Relaxed structures from a DFT study of these cases:
- a C vacancy with added 3 H near the interface of SiO2 on the polar faces of 4H-SiC
- a C vacancy near the interface of SiO2 on the polar faces of 4H-SiC

They can include metastable forms and reference structures, such as a clean host or a free molecule. Learned potentials proposed many of the starting structures, and made any amorphous part.

A periodic cell (C90H11O63Si120, charge +1), relaxed in r2SCAN:
284
Lattice="11.0972 0 0 -0.4268 11.089 0 -0.8096 0.6209 25.9901" pbc="T T T"
C 4.071 4.628 0.493
C 4.937 1.629 0.63
C 3.183 7.617 0.61
C 10.861 0.1 0.741
C 7.972 1.029 0.712
C 1.894 2.373 0.739
C 0.981 5.292 0.709
C 6.171 6.854 0.679
C 8.289 9.014 0.681
C 2.326 10.549 0.736
C 10.022 3.042 0.764
C 7.044 3.88 0.753
C 9.194 6.056 0.799
C 0.194 8.277 0.784
C 5.314 9.806 0.762
Si 2.763 5.847 1.148
Si 3.633 2.892 1.212
Si 7.046 10.309 1.241
Si 6.606 2.165 1.317
Si 5.751 5.121 1.269
Si 7.865 7.31 1.331
Si 4.89 8.074 1.309
Si 1.906 8.808 1.319
Si 4.042 11.032 1.334
Si 1.468 0.65 1.353
Si 0.613 3.57 1.359
Si 8.748 4.308 1.366
Si -0.214 6.575 1.417
Si 9.995 9.488 1.353
Si 9.645 1.353 1.468
C 3.627 2.891 3.143
C 2.76 5.837 3.106
C 1.479 0.658 3.238
C 6.609 2.141 3.209
C 0.625 3.601 3.241
C 8.747 4.349 3.243
C 5.742 5.102 3.173
C 7.889 7.307 3.218
C 4.892 8.058 3.196
C 1.915 8.795 3.213
C 10.015 9.51 3.24
C 7.05 10.299 3.167
C 4.047 11.024 3.216
C 9.617 1.378 3.306
C -0.208 6.564 3.276
Si 6.186 0.416 3.822
Si 3.195 1.166 3.824
Si 5.322 3.378 3.808
Si 2.344 4.123 3.789
Si 7.448 5.584 3.834
Si 4.459 6.326 3.798
Si 1.509 7.065 3.836
Si 6.606 8.559 3.81
Si 3.618 9.291 3.833
Si 0.224 1.887 3.896
Si 8.317 2.624 3.856
Si 10.454 4.837 3.873
Si 9.594 7.795 3.87
Si 0.633 10.017 3.859
Si 8.743 10.742 3.869
C 6.19 0.403 5.719
C 3.198 1.159 5.732
C 8.323 2.627 5.739
C 5.324 3.368 5.714
C 2.34 4.129 5.7
C 7.45 5.584 5.736
C 4.465 6.322 5.709
C 1.507 7.07 5.746
C 6.606 8.553 5.715
C 3.622 9.281 5.73
C 0.218 1.893 5.778
C 10.45 4.847 5.761
C 9.597 7.801 5.76
C 0.639 10.023 5.764
C 8.747 10.749 5.755
Si 6.616 2.129 6.313
Si 3.603 2.898 6.321
Si 5.738 5.091 6.345
Si 7.877 7.316 6.347
Si 4.9 8.042 6.337
Si 4.054 10.999 6.332
Si 1.497 0.664 6.384
Si 9.599 1.389 6.362
Si 0.646 3.627 6.363
Si 8.736 4.354 6.358
Si 2.774 5.835 6.37
Si -0.204 6.576 6.363
Si 1.926 8.796 6.381
Si 10.028 9.525 6.382
Si 7.042 10.267 6.356
C 9.596 1.39 8.247
C 6.621 2.116 8.196
C 3.59 2.894 8.206
C 5.731 5.08 8.248
C -0.2 6.587 8.249
C 7.873 7.32 8.233
C 4.906 8.029 8.23
C 4.067 10.986 8.239
C 1.497 0.675 8.288
C 0.646 3.634 8.252
C 8.733 4.35 8.252
C 2.773 5.831 8.287
C 1.935 8.811 8.293
C 10.033 9.533 8.276
C 7.053 10.269 8.251
Si 4.889 1.657 8.688
Si 10.044 3.108 8.845
Si 6.997 3.829 8.828
Si 9.175 6.109 8.824
Si 5.363 9.739 8.846
Si 7.895 0.905 8.882
Si 1.907 2.412 8.914
Si 4.033 4.573 8.922
Si 1.06 5.351 8.91
Si 6.177 6.8 8.879
Si 3.21 7.56 8.911
Si 0.223 8.309 8.902
Si 8.322 9.032 8.891
Si 2.368 10.553 8.914
Si -0.646 11.263 8.898
H 4.78 1.804 10.145
C 10.029 3.103 10.716
C 6.945 3.764 10.705
C 9.17 6.11 10.679
C 5.47 9.622 10.723
C 7.934 0.891 10.815
C 1.821 2.448 10.838
C 1.047 5.361 10.828
C 6.182 6.753 10.788
C 3.219 7.563 10.827
C 0.238 8.327 10.798
C 8.33 9.02 10.798
C 2.384 10.635 10.828
C -0.664 11.268 10.803
C 4.026 4.514 10.865
H 4.608 10.2 11.037
Si 8.724 4.349 11.117
Si 1.429 0.721 11.434
Si 5.751 5.035 11.421
Si -0.245 6.588 11.407
Si 7.888 7.279 11.396
Si 1.952 8.845 11.438
Si 10.034 9.539 11.409
Si 7.072 10.248 11.447
H 5.624 0.986 11.474
Si 9.623 1.43 11.464
Si 0.56 3.663 11.473
Si 2.757 5.83 11.481
Si 4.939 7.988 11.464
Si 6.82 2.131 11.589
Si 3.428 2.865 11.71
Si 4.11 0.558 11.796
C 8.714 4.359 12.845
C 1.47 0.73 13.312
C 5.796 5.099 13.3
C -0.292 6.572 13.311
C 7.892 7.29 13.295
C 1.878 8.852 13.305
C 10.011 9.586 13.281
C 7.002 10.301 13.335
C 9.57 1.475 13.447
C 0.534 3.666 13.436
C 2.761 5.9 13.388
C 4.911 8.087 13.41
C 6.616 2.205 13.463
C 3.976 11.073 13.553
C 3.511 3.015 13.658
Si 7.619 5.467 13.823
Si 8.367 2.921 13.945
Si 10.18 4.838 13.87
Si 1.411 7.128 13.913
Si 9.585 7.844 13.871
Si 0.606 10.086 13.919
Si 6.167 0.446 14.035
Si 0.198 1.916 14.031
Si 5.325 3.465 14.045
Si 4.533 6.333 13.951
Si 6.652 8.544 13.98
Si 8.718 10.796 13.954
Si 3.112 1.233 14.145
Si 2.182 4.277 14.138
Si 3.544 9.258 14.06
C 8.72 4.459 15.177
H 1.252 7.224 15.359
O 9.519 7.97 15.501
O 6.097 0.428 15.643
O 4.773 6.199 15.576
O 6.971 8.584 15.61
O 0.635 10.246 15.567
O 8.717 10.536 15.582
O 2.877 1.083 15.75
O 0.365 1.691 15.689
O 5.549 3.675 15.662
O 1.84 4.602 15.723
O 3.316 8.972 15.668
Si 8.465 9.027 16.164
Si 1.435 0.571 16.31
H 8.707 4.503 16.263
Si 5.153 4.963 16.573
H 10.375 1.857 17.139
O 2.414 6.814 17.144
Si 3.072 8.299 17.145
Si 6.226 0.771 17.207
Si 2.337 5.201 17.156
O 7.438 1.825 17.344
O 3.815 4.592 17.392
O 6.216 5.352 17.714
O 8.72 8.976 17.731
O 4.876 1.476 17.773
O 4.543 8.218 17.789
O 1.536 0.444 17.904
O 6.089 10.436 17.932
O 9.997 1.588 17.986
O 2.102 9.186 18.084
Si 8.584 2.199 18.424
O 1.467 4.642 18.393
O 8.686 3.82 18.544
O 8.918 6.513 18.734
Si 5.555 9.095 18.68
Si 8.357 8.015 18.981
Si 1.439 10.353 18.996
O 6.746 8.089 19.095
Si 4.527 2.241 19.168
O 2.962 2.625 19.272
Si 5.848 5.077 19.313
O 5.452 3.517 19.427
Si 8.675 5.112 19.526
Si 1.862 3.724 19.688
O 0.033 9.982 19.677
O 8.135 1.478 19.8
H 4.791 5.957 19.799
O 4.783 9.575 19.997
O 0.506 3.019 20.224
O 7.2 5.26 20.183
O 2.455 10.713 20.223
O 4.933 1.19 20.318
O 8.999 8.618 20.319
O 9.784 4.9 20.672
Si 4.017 10.794 20.705
O 2.438 4.652 20.913
Si 10.062 9.705 20.856
Si 8.657 1.192 21.299
Si -0.535 3.632 21.322
O 9.253 11.022 21.33
O 9.496 2.509 21.745
O 1.051 6.719 21.752
O -0.254 9.042 22.108
O 7.341 0.941 22.224
Si 1.645 5.27 22.193
O 4.504 10.684 22.245
O 0.398 4.248 22.519
Si 0.188 7.647 22.762
Si 5.62 11.527 23.081
O 9.963 6.796 23.194
O 2.527 5.543 23.522
O 5.234 1.58 23.848
O 8.837 4.454 24.084
O 1.137 7.919 24.052
O 4.082 3.698 24.2
O 2.622 1.574 24.348
O 9.787 2.027 24.303
O 5.092 5.977 24.299
O 3.945 8.168 24.252
O 6.689 8.236 24.256
O 2.404 10.108 24.317
O 8.713 10.371 24.312
O 6.162 10.642 24.307
O 0.008 11.219 24.314
Si 9.595 5.87 24.457
Si 3.683 5.178 24.597
Si 4.068 2.207 24.738
Si 2.452 8.553 24.75
Si 5.333 7.503 24.798
Si 7.326 9.659 24.817
Si 1.507 11.306 24.881
Si 9.643 11.616 24.865
Si 8.811 3.114 25.024
O 7.465 2.125 25.305
O -0.088 5.655 25.271
O 8.556 6.759 25.342
H 1.003 3.006 25.633
H 6.269 4.493 25.649
H -0.636 8.848 25.678
H 4.471 10.434 25.66

A periodic cell (C90H11O63Si120, charge +2, net moment 1 μB), relaxed in r2SCAN:
284
Lattice="11.0972 0 0 -0.4268 11.089 0 -0.8096 0.6209 25.9901" pbc="T T T"
C 4.059 4.63 0.489
C 4.925 1.63 0.63
C 3.168 7.619 0.608
C 10.844 0.105 0.747
C 7.956 1.033 0.721
C 1.88 2.376 0.738
C 0.966 5.295 0.708
C 6.157 6.857 0.679
C 8.273 9.019 0.688
C 2.312 10.553 0.738
C 10.006 3.044 0.771
C 7.029 3.883 0.762
C 9.179 6.059 0.802
C 0.176 8.282 0.783
C 5.299 9.809 0.765
Si 2.75 5.849 1.139
Si 3.62 2.895 1.203
Si 7.03 10.313 1.243
Si 1.452 0.654 1.349
Si 6.59 2.168 1.319
Si 5.735 5.126 1.265
Si 7.85 7.315 1.33
Si 4.876 8.076 1.302
Si 1.889 8.81 1.31
Si 4.028 11.036 1.332
Si 0.599 3.572 1.355
Si 8.734 4.309 1.369
Si -0.23 6.579 1.412
Si 9.977 9.493 1.354
Si 9.629 1.358 1.474
C 3.613 2.893 3.142
C 2.747 5.838 3.106
C 1.459 0.661 3.239
C 6.589 2.147 3.221
C 0.612 3.601 3.243
C 5.727 5.107 3.178
C 7.872 7.314 3.224
C 4.879 8.061 3.193
C 1.895 8.795 3.206
C 9.995 9.515 3.246
C 7.03 10.305 3.179
C 4.03 11.026 3.223
C 9.595 1.382 3.32
C 8.731 4.35 3.254
C -0.226 6.565 3.274
Si 6.168 0.423 3.827
Si 3.174 1.171 3.815
Si 5.303 3.386 3.801
Si 2.331 4.124 3.784
Si 7.435 5.591 3.832
Si 4.444 6.334 3.794
Si 1.493 7.063 3.824
Si 6.588 8.565 3.813
Si 3.599 9.285 3.817
Si 0.205 1.89 3.897
Si 8.294 2.627 3.865
Si 10.444 4.838 3.867
Si 9.579 7.798 3.869
Si 0.614 10.018 3.853
Si 8.722 10.744 3.879
C 6.163 0.42 5.748
C 3.174 1.163 5.727
C 5.299 3.389 5.723
C 2.33 4.126 5.706
C 7.442 5.595 5.739
C 4.453 6.335 5.715
C 1.491 7.06 5.733
C 6.587 8.565 5.729
C 3.597 9.268 5.71
C 0.193 1.892 5.786
C 8.287 2.63 5.775
C 10.445 4.844 5.757
C 9.585 7.802 5.764
C 0.619 10.021 5.762
C 8.721 10.751 5.774
Si 6.564 2.158 6.297
Si 3.588 2.895 6.317
Si 8.736 4.369 6.346
Si 5.73 5.118 6.335
Si 4.882 8.057 6.346
Si 4.014 10.979 6.294
Si 1.474 0.659 6.38
Si 9.576 1.387 6.376
Si 0.637 3.623 6.363
Si 2.762 5.836 6.362
Si -0.215 6.573 6.355
Si 7.866 7.329 6.351
Si 1.901 8.781 6.361
Si 10.01 9.526 6.387
Si 7.015 10.275 6.381
C 3.601 2.885 8.226
C 8.772 4.372 8.238
C 5.737 5.114 8.24
C -0.199 6.577 8.243
C 7.868 7.335 8.241
C 4 10.92 8.171
C 1.481 0.663 8.289
C 9.58 1.392 8.266
C 6.604 2.124 8.274
C 0.656 3.622 8.259
C 2.774 5.822 8.278
C 4.887 8.055 8.259
C 1.903 8.771 8.266
C 10.012 9.534 8.284
C 7.011 10.281 8.292
Si 4.75 1.53 8.678
Si 7.07 3.98 8.827
Si 9.185 6.136 8.832
Si 7.908 0.888 8.935
Si 1.915 2.393 8.916
Si 10.061 3.104 8.859
Si 4.047 4.59 8.915
Si 1.064 5.343 8.911
Si 6.169 6.847 8.891
Si 3.192 7.551 8.912
Si 0.198 8.295 8.9
Si 8.3 9.048 8.909
Si 5.303 9.77 8.906
Si 2.307 10.485 8.891
Si -0.661 11.261 8.912
H 6.19 2.415 9.279
H 4.762 1.325 10.16
C 10.082 3.102 10.727
C 7.037 3.908 10.689
C 9.181 6.145 10.687
C 1.973 2.396 10.84
C 4.068 4.585 10.838
C 1.068 5.345 10.83
C 6.171 6.854 10.795
C 3.199 7.561 10.828
C 0.189 8.299 10.797
C 8.286 9.073 10.809
C 5.29 9.82 10.825
C 2.295 10.497 10.79
C -0.674 11.288 10.811
C 7.833 0.965 10.856
Si 8.794 4.394 11.137
Si 1.475 0.671 11.432
Si 5.79 5.128 11.422
Si -0.242 6.574 11.418
Si 7.89 7.322 11.41
Si 1.885 8.777 11.439
Si 10.013 9.551 11.417
Si 9.604 1.446 11.494
H 5.172 2.292 11.502
Si 0.635 3.634 11.487
Si 2.77 5.847 11.482
Si 4.895 8.07 11.488
Si 7.003 10.3 11.474
Si 6.778 2.319 11.628
Si 3.928 10.884 11.574
Si 3.56 2.982 11.662
C 8.759 4.341 12.862
C 1.495 0.684 13.283
C 5.835 5.09 13.3
C -0.27 6.547 13.317
C 7.914 7.284 13.302
C 1.886 8.803 13.312
C 10.025 9.57 13.283
C 0.587 3.634 13.431
C 2.797 5.864 13.385
C 4.927 8.064 13.425
C 7.027 10.292 13.352
C 9.605 1.463 13.463
C 6.676 2.204 13.501
C 4.025 10.975 13.457
C 3.599 2.94 13.557
Si 7.662 5.457 13.835
Si 10.224 4.815 13.883
Si 1.431 7.084 13.93
Si 9.608 7.829 13.878
Si 0.625 10.051 13.917
Si 6.186 0.426 14.02
Si 3.168 1.144 14.017
Si 0.249 1.879 14.026
Si 8.414 2.904 13.978
Si 4.566 6.311 13.962
Si 6.672 8.534 13.995
Si 8.742 10.783 13.966
Si 5.38 3.444 14.053
Si 2.242 4.223 14.113
Si 3.558 9.201 14.089
C 8.767 4.449 15.194
H 1.273 7.152 15.375
O 9.544 7.958 15.504
O 6.038 0.425 15.621
O 2.962 1.018 15.636
O 4.796 6.183 15.584
O 6.995 8.569 15.618
O 0.669 10.224 15.556
O 8.737 10.524 15.59
O 0.451 1.675 15.676
O 5.544 3.668 15.665
O 1.956 4.512 15.705
O 3.313 8.918 15.686
Si 8.49 9.014 16.174
Si 1.53 0.548 16.272
H 8.756 4.503 16.279
Si 5.181 4.956 16.593
O 2.415 6.759 17.139
Si 6.225 0.742 17.191
H 10.432 1.833 17.166
Si 2.373 5.145 17.159
Si 3.071 8.246 17.169
O 7.46 1.774 17.311
O 3.86 4.584 17.435
O 6.258 5.335 17.719
O 8.75 8.961 17.735
O 4.891 1.456 17.778
O 4.543 8.168 17.81
O 1.641 0.427 17.864
O 6.085 10.393 17.888
O 10.015 1.541 17.985
O 2.092 9.129 18.097
Si 8.597 2.161 18.404
O 1.477 4.569 18.366
O 8.702 3.785 18.514
O 8.943 6.483 18.709
Si 5.573 9.061 18.671
Si 8.386 7.985 18.975
Si 1.467 10.337 18.985
O 6.774 8.063 19.079
Si 4.561 2.218 19.18
O 2.997 2.604 19.292
Si 5.887 5.05 19.322
O 5.497 3.489 19.425
Si 8.708 5.078 19.499
Si 1.878 3.687 19.689
O 0.045 10.019 19.66
O 8.134 1.456 19.784
H 4.831 5.929 19.813
O 4.825 9.555 19.996
O 0.534 2.966 20.231
O 7.245 5.229 20.181
O 2.488 10.684 20.209
O 4.967 1.164 20.325
O 9.042 8.585 20.306
O 9.828 4.864 20.633
Si 4.045 10.767 20.702
Si 10.079 9.701 20.837
O 2.431 4.649 20.898
Si 8.653 1.173 21.285
Si -0.517 3.596 21.31
O 9.241 10.998 21.317
O 9.499 2.487 21.734
O 1.041 6.706 21.749
O -0.232 9.044 22.091
O 7.341 0.93 22.22
Si 1.638 5.258 22.182
O 4.513 10.656 22.248
O 0.4 4.226 22.513
Si 0.185 7.644 22.753
Si 5.619 11.519 23.076
O 9.953 6.803 23.193
O 2.521 5.533 23.513
O 5.221 1.573 23.835
O 1.129 7.913 24.05
O 8.819 4.46 24.089
O 4.091 3.7 24.207
O 9.764 2.03 24.307
O 5.085 5.98 24.301
O 3.935 8.173 24.253
O 6.68 8.241 24.26
O 2.389 10.111 24.318
O 8.707 10.368 24.32
O 6.156 10.653 24.32
O -0.006 11.23 24.319
O 2.612 1.581 24.352
Si 9.581 5.876 24.454
Si 3.676 5.179 24.588
Si 4.064 2.204 24.73
Si 2.439 8.554 24.743
Si 5.323 7.507 24.795
Si 7.315 9.663 24.819
Si 1.495 11.312 24.878
Si 9.627 11.621 24.865
Si 8.791 3.119 25.026
O 7.442 2.133 25.316
O -0.104 5.653 25.273
O 8.542 6.761 25.346
H 0.988 3.008 25.632
H 6.254 4.494 25.656
H -0.66 8.854 25.677
H 4.459 10.441 25.662

A periodic cell (C90H11O63Si120, charge +2, net moment 1 μB), relaxed in r2SCAN:
284
Lattice="11.0972 0 0 -0.4268 11.089 0 -0.8096 0.6209 25.9901" pbc="T T T"
C 4.061 4.646 0.478
C 4.931 1.645 0.622
C 3.177 7.637 0.6
C 10.856 0.117 0.736
C 7.966 1.047 0.703
C 1.887 2.393 0.73
C 7.032 3.895 0.746
C 0.963 5.298 0.685
C 6.17 6.871 0.67
C 8.286 9.035 0.678
C 2.321 10.572 0.726
C 10.012 3.052 0.755
C 9.195 6.062 0.768
C 0.191 8.298 0.772
C 5.306 9.826 0.755
Si 2.761 5.876 1.145
Si 3.626 2.912 1.206
Si 7.033 10.332 1.242
Si 6.591 2.183 1.318
Si 5.739 5.144 1.266
Si 7.853 7.346 1.334
Si 4.883 8.099 1.304
Si 1.903 8.837 1.313
Si 4.033 11.056 1.333
Si 1.461 0.671 1.35
Si 0.597 3.579 1.362
Si 8.736 4.317 1.363
Si -0.221 6.614 1.42
Si 9.985 9.514 1.357
Si 9.636 1.368 1.471
C 3.623 2.911 3.133
C 2.752 5.857 3.096
C 1.472 0.68 3.233
C 6.603 2.16 3.205
C 0.621 3.618 3.236
C 8.744 4.368 3.232
C 5.736 5.124 3.166
C 7.886 7.33 3.211
C 4.887 8.082 3.187
C 1.907 8.818 3.2
C 10.007 9.532 3.239
C 7.042 10.32 3.165
C 4.039 11.045 3.213
C 9.61 1.395 3.306
C -0.219 6.581 3.262
Si 6.175 0.439 3.831
Si 3.186 1.192 3.825
Si 5.314 3.401 3.806
Si 2.343 4.14 3.789
Si 7.447 5.606 3.83
Si 4.455 6.356 3.797
Si 1.502 7.091 3.825
Si 6.594 8.586 3.818
Si 3.609 9.314 3.832
Si 0.216 1.905 3.902
Si 8.309 2.644 3.858
Si 10.451 4.853 3.871
Si 9.586 7.822 3.875
Si 0.624 10.042 3.861
Si 8.729 10.763 3.882
C 6.175 0.429 5.724
C 3.187 1.189 5.729
C 8.319 2.649 5.735
C 5.324 3.4 5.705
C 2.346 4.146 5.699
C 7.461 5.612 5.719
C 4.463 6.36 5.702
C 1.493 7.091 5.716
C 6.596 8.58 5.722
C 3.606 9.302 5.719
C 0.209 1.909 5.781
C 10.457 4.861 5.753
C 9.593 7.821 5.756
C 0.626 10.045 5.758
C 8.727 10.768 5.768
Si 6.611 2.159 6.316
Si 3.615 2.92 6.334
Si 5.751 5.132 6.323
Si 2.764 5.868 6.345
Si 4.031 11.018 6.329
Si 1.489 0.681 6.391
Si 9.587 1.409 6.375
Si 0.655 3.638 6.371
Si 8.745 4.375 6.354
Si -0.208 6.59 6.359
Si 7.875 7.343 6.352
Si 4.889 8.083 6.357
Si 1.908 8.809 6.37
Si 10.017 9.546 6.391
Si 7.016 10.295 6.387
C 6.615 2.161 8.191
C 3.626 2.931 8.241
C 8.753 4.372 8.237
C 5.761 5.147 8.202
C 2.76 5.876 8.233
C -0.202 6.591 8.238
C 7.874 7.356 8.232
C 4.015 11.01 8.208
C 1.487 0.683 8.29
C 9.581 1.408 8.257
C 0.673 3.631 8.262
C 4.888 8.094 8.264
C 1.903 8.808 8.263
C 10.013 9.551 8.28
C 7.006 10.308 8.292
Si 4.902 1.653 8.698
Si 7.013 3.884 8.808
Si 4.063 4.678 8.832
Si 9.173 6.132 8.823
Si 7.868 0.95 8.904
Si 1.952 2.4 8.927
Si 10.064 3.118 8.85
Si 1.071 5.357 8.9
Si 6.175 6.867 8.88
Si 3.187 7.589 8.907
Si 0.198 8.309 8.9
Si 8.293 9.071 8.906
Si 5.289 9.825 8.926
Si 2.326 10.524 8.907
Si -0.663 11.28 8.908
H 4.93 1.48 10.158
C 10.1 3.1 10.718
C 7.029 3.911 10.671
C 4.1 4.819 10.704
C 9.171 6.141 10.678
C 7.819 0.98 10.839
C 1.076 5.34 10.817
C 6.172 6.89 10.786
C 3.182 7.601 10.822
C 0.17 8.286 10.795
C 8.268 9.081 10.805
C 2.258 10.472 10.807
C -0.704 11.275 10.81
C 1.989 2.354 10.857
C 5.247 9.887 10.857
H 3.739 3.828 10.965
Si 8.789 4.384 11.113
Si 1.433 0.623 11.439
Si 5.802 5.154 11.393
Si -0.251 6.556 11.408
Si 7.885 7.327 11.4
Si 1.862 8.772 11.444
Si 9.992 9.536 11.415
Si 9.592 1.449 11.483
H 5.148 2.605 11.512
Si 0.672 3.614 11.48
Si 2.768 5.889 11.457
Si 4.879 8.103 11.487
Si 6.982 10.316 11.47
Si 6.784 2.334 11.599
Si 3.846 10.961 11.67
Si 3.623 2.194 11.848
C 8.751 4.305 12.841
C 1.496 0.633 13.313
C 5.817 5.045 13.276
C -0.282 6.509 13.31
C 7.903 7.252 13.295
C 1.87 8.752 13.327
C 10.01 9.536 13.281
C 0.588 3.593 13.423
C 2.799 5.812 13.362
C 4.919 8.021 13.426
C 7.019 10.264 13.352
C 9.599 1.433 13.455
C 6.653 2.154 13.469
C 3.598 2.819 13.639
C 4.007 10.871 13.565
Si 7.648 5.418 13.814
Si 10.217 4.774 13.866
Si 4.56 6.265 13.946
Si 1.424 7.024 13.925
Si 9.595 7.792 13.875
Si 0.606 9.996 13.932
Si 6.175 0.375 14.035
Si 0.243 1.843 14.029
Si 8.399 2.865 13.953
Si 5.372 3.391 14.043
Si 6.661 8.501 13.989
Si 8.731 10.753 13.961
Si 3.167 1.038 14.149
Si 2.257 4.156 14.082
Si 3.547 9.13 14.12
C 8.749 4.408 15.173
H 1.273 7.071 15.373
O 9.531 7.926 15.503
O 6.066 0.424 15.638
O 4.784 6.138 15.575
O 6.985 8.544 15.617
O 0.61 10.164 15.577
O 8.729 10.498 15.588
O 2.922 0.911 15.75
O 0.423 1.632 15.686
O 5.572 3.639 15.653
O 1.975 4.465 15.681
O 3.281 8.837 15.71
Si 8.481 8.987 16.169
Si 1.456 0.479 16.313
H 8.733 4.458 16.259
Si 5.182 4.915 16.581
Si 2.375 5.084 17.14
Si 6.225 0.73 17.206
H 10.42 1.837 17.16
O 2.404 6.698 17.169
Si 3.05 8.187 17.193
O 7.458 1.761 17.335
O 3.863 4.527 17.427
O 6.248 5.301 17.719
O 8.738 8.945 17.735
O 4.892 1.454 17.784
O 4.524 8.133 17.835
O 6.059 10.377 17.908
O 1.135 11.46 17.906
O 10.019 1.55 17.991
O 2.072 9.08 18.12
O 1.468 4.503 18.342
Si 8.598 2.159 18.411
O 8.698 3.782 18.523
O 8.94 6.479 18.724
Si 5.555 9.037 18.68
Si 8.371 7.977 18.978
Si 1.446 10.284 19.006
O 6.76 8.043 19.081
Si 4.553 2.2 19.189
O 2.985 2.563 19.314
Si 5.872 5.034 19.32
O 5.475 3.476 19.46
Si 8.694 5.074 19.506
Si 1.865 3.655 19.681
O 0.03 9.959 19.689
O 8.14 1.454 19.794
H 4.818 5.92 19.803
O 4.815 9.523 20.016
O 0.52 2.951 20.245
O 7.229 5.22 20.183
O 2.473 10.649 20.224
O 4.96 1.134 20.325
O 9.003 8.581 20.325
O 9.812 4.859 20.645
Si 4.032 10.741 20.705
O 2.415 4.638 20.88
Si 10.052 9.684 20.855
Si 8.65 1.171 21.293
Si -0.527 3.592 21.315
O 9.236 10.994 21.335
O 1.049 6.711 21.741
O 9.492 2.485 21.753
O -0.257 9.043 22.117
O 7.335 0.928 22.224
Si 1.637 5.254 22.165
O 4.502 10.645 22.256
O 0.393 4.234 22.515
Si 0.194 7.645 22.747
Si 5.61 11.515 23.068
O 9.96 6.796 23.176
O 2.522 5.527 23.499
O 5.221 1.569 23.836
O 1.141 7.913 24.045
O 8.813 4.466 24.082
O 4.114 3.712 24.203
O 3.946 8.193 24.247
O 2.613 1.601 24.344
O 9.771 2.039 24.304
O 5.089 5.997 24.29
O 6.7 8.242 24.26
O 2.392 10.124 24.309
O 8.713 10.379 24.312
O 6.154 10.651 24.315
O 0.001 11.239 24.307
Si 9.58 5.875 24.426
Si 3.682 5.189 24.573
Si 4.068 2.216 24.723
Si 2.447 8.569 24.732
Si 5.33 7.521 24.785
Si 7.323 9.675 24.809
Si 1.502 11.329 24.867
Si 9.637 11.628 24.856
Si 8.794 3.122 25.016
O 7.444 2.14 25.306
O -0.111 5.701 25.273
O 8.564 6.776 25.341
H 0.992 3.028 25.624
H 6.255 4.504 25.641
H -0.644 8.871 25.667
H 4.465 10.458 25.652
